DFT results

## U2Rh2Sn (P4/mbm), +1.5% biaxial strain in the (001) plane
PBEsol results
cell volume per atom: 19.9 Å^3/atom

## Sn2CrTe2F2 (P-4m2)
HSE06 results
remark: not the ground state
maximum spin magnetic moment on a single atom: 3.885 μ_B